Computed values

CaIr2SiPb [I4mm] by HSE12s => bulk modulus 105 GPa
ordered Mg0.5Cd0.25Zn0.25S [I-42m] by DFT-PBEsol => lowest optical-branch frequency at the BZ center (negative for an imaginary mode) 76.42 1/cm, one-third of the trace of the high-frequency dielectric tensor 5.077, orientation-averaged phonon thermal conductivity at 300 K 9.121 W/mK, phonon thermal conductivity κph in the plane normal to c at 300 K 9.934 W/mK, κl,avg (300 K, no isotope scattering) 9.367 W/mK, static refractive index n(0) averaged over directions 2.253
RbMgSbI6 [P312] by AM05 => cell volume per atom 47.3 Å³ per atom
BaPtZn2Ga [I4mm] by DFT-r2SCAN => enthalpy of formation -0.54 eV/atom
Pb2NiF6 [P-3] by rVV10+SOC => effective mass of electrons 2.37 m0
YZrF6 [Fm-3m] by vdW-DF-cx => density of states within about 0.2 eV of the Fermi energy 0.863 states/eV per atom
Si2Ge3C [Imm2], +0.5% biaxial strain in the (001) plane by DFT-HSE06 => lowest optical-branch frequency at the BZ center (negative for an imaginary mode) 106.5 1/cm
Ba2GeAl [R3m] by DFT-r2SCAN => ab-plane electron-phonon resistivity at 300 K 41.66 micro-ohm cm, phonon-limited electrical resistivity ρc at 300 K 115.6 micro-ohm cm, electron-phonon coupling strength λ 0.382, conduction-electron mean free path at 300 K 6.654 nm
CaZn3Se3Te [R3m] by r2SCAN+D3(BJ)-ATM (remark: doubtful: it includes the strain energy of another functional's geometry) => enthalpy of formation -0.98 eV/atom
chalcopyrite MgSnAs2 [I-42d] by MS1 => cell volume per atom 28.0 Å³ per atom
CuAgGe2N2O2 [Pm] by mBEEF => calculated electronic band gap 1.18 eV
RbSbF6 [Fm-3m] by PET-MAD-S 1.6 (machine-learned potential) => enthalpy of formation -2.75 eV/atom